Simulation summary

[GGA-PBEsol] NaGaP (C2/m, monoclinic): formation enthalpy = -0.38 eV atom⁻¹
[MACE-MPA-0 (machine-learned potential)] Mg2ZnGeO4 (C2/m, monoclinic): formation enthalpy = -1.90 eV atom⁻¹
[r²SCAN] FeRh2Ge (Fm-3m, cubic): formation enthalpy = -0.34 eV atom⁻¹
[rev-vdW-DF2] Ni4BiSn2Sb (I4/mmm) (remark: doubtful: it includes the strain energy of another functional's geometry): formation enthalpy = 0.07 eV atom⁻¹
[HSE] L12 Ni3Ge: formation enthalpy = -0.25 eV atom⁻¹; vs measured: formation enthalpy = -117 kJ/mol
[HSE] LuZr4In (Cmmm): formation enthalpy = -0.16 eV atom⁻¹
[HSE] HfCuSiP (P4/nmm) (remark: doubtful: it includes the strain energy of another functional's geometry): formation enthalpy = -0.74 eV atom⁻¹
[LDA] ordered YSc0.5Ga0.5N2 (Cmmm, orthorhombic): formation enthalpy = -1.54 eV atom⁻¹
[HSE] Cs2SiAsP (Ima2, orthorhombic): formation enthalpy = -0.54 eV atom⁻¹
[r2SCAN+rVV10] Ti5MnRh4 (P4/mmm): formation enthalpy = -0.72 eV atom⁻¹
[LAK] Ge2SnS3Se3 (P3m1, trigonal) (remark: doubtful: it includes the strain energy of another functional's geometry): formation enthalpy = -0.21 eV atom⁻¹
[MACE-MPA-0 (machine-learned potential)] Sn3Si2C3 (Fmm2, orthorhombic): formation enthalpy = 0.48 eV atom⁻¹
[r²SCAN] Ir8Li3MgGe4 (I4/mmm, tetragonal): formation enthalpy = -0.26 eV atom⁻¹
[r²SCAN] Sc3Cu2Zn (P4/mmm): formation enthalpy = -0.33 eV atom⁻¹
[HSE] Ba2SrV2O8 (R-3m, rhombohedral): formation enthalpy = -3.00 eV atom⁻¹
[GGA-PBEsol] Pb3Zn3SeTe5 (Cm, monoclinic): formation enthalpy = -0.29 eV atom⁻¹